- ZrNbGa₄ [F-43m]: PET-MAD-S 1.6 (machine-learned potential) Poisson's ratio (Voigt–Reuss–Hill average) 0.267, vL (polycrystal) 5.298 km/s, aggregate shear-wave velocity VS 2.989 km/s, Debye characteristic temperature from elastic data 392.5 K
- TiNbMo₂ [Pm]: PBEsol Poisson's ratio (Voigt–Reuss–Hill average) 0.360, vL (polycrystal) 5.791 km/s, aggregate shear-wave velocity VS 2.708 km/s, Debye characteristic temperature from elastic data 361.1 K
- TiIrBi [F-43m]: PBEsol Poisson's ratio (Voigt–Reuss–Hill average) 0.353, vL (polycrystal) 4.210 km/s, aggregate shear-wave velocity VS 2.004 km/s, Debye characteristic temperature from elastic data 246.4 K
- Ta7Ir [Pm-3]: PBEsol Poisson's ratio (Voigt–Reuss–Hill average) 0.322, vL (polycrystal) 4.532 km/s, aggregate shear-wave velocity VS 2.324 km/s, Debye characteristic temperature from elastic data 299.5 K